Computed values

Compound & Space group & Case & Method & Remark & Result \\
\hline
β-brass (CuZn) & - & (111)-plane biaxial strain: -0.75% & GGA-PBEsol & - & near-Fermi-level density of states (DOS, window half-width ≈ 0.2 eV) 0.242 states/eV per atom; avg. Fermi velocity v$_{F}$ 12.97 10⁵ m/s; strain energy per atom 1.197 meV/atom; direction-averaged in-plane stress σ$_{ip}$ (positive for tension) -2.153 GPa \\
tetragonal Li$_{2}$HgBr$_{4}$ & No. 82 & - & GGA-PBEsol & - & energy relative to the ordered I$\bar{4}$2m structure 0.403 meV/atom \\
Sc3Ag2 & I4/mmm & - & PET-OMat-S (machine-learned potential) & - & lowest ω$_{opt}$(Γ) (< 0 if imaginary) 94.56 cm-1 \\
orthorhombic Hf$_{2}$TiN & No. 65 & - & GGA-PBEsol & - & near-Fermi-level density of states (DOS, window half-width ≈ 0.2 eV) 0.607 states/eV per atom; avg. Fermi velocity v$_{F}$ 3.287 10⁵ m/s \\
GaAl4As5 & I-4m2 & - & MACE-MPA-0 (machine-learned potential) & - & cell volume per atom 23.4 Å³ per atom \\
orthorhombic Ca$_{4}$AgGeN$_{2}$ & No. 38 & - & r²SCAN & - & near-Fermi-level density of states (DOS, window half-width ≈ 0.2 eV) 0.145 states/eV per atom \\
orthorhombic Mn$_{5}$Fe & No. 65 & - & r²SCAN & doubtful: two programs disagree under PBEsol & cell volume per atom 14.9 Å³ per atom \\
cubic Ta$_{7}$Ge & No. 200 & - & PET-OMat-S (machine-learned potential) & without LO-TO splitting & highest-frequency Γ mode without LO–TO splitting 225 cm-1 \\
tetragonal Sc$_{3}$Ru$_{2}$Ga & No. 123 & (001)-plane biaxial strain: +2% & TM & - & cell volume per atom 17.3 Å³ per atom \\
CH3BrClF & Pnma & - & LDA & doubtful & CBM effective mass 2.08 m0 \\
tetragonal Ba$_{3}$GaO$_{4}$F & No. 140 & - & GGA-PBEsol & - & enthalpy of formation -2.76 eV atom⁻¹ \\
trigonal HgMg$_{2}$S$_{2}$Se & No. 156 & - & r²SCAN & - & compression modulus 56 GPa \\